First-principles data

formula & case & theory & F effective coordination number & average bond length of F [angstrom] \\
\hline
polar orthorhombic (Pca21) ZrO2 with Ga on 12.5% of the cation sites and F on 6.25% of the anion sites & stress-free, one quasi-random Zr28Ga4O60F4 cell & r2SCAN+rVV10 & 2.5 & 2.203 \\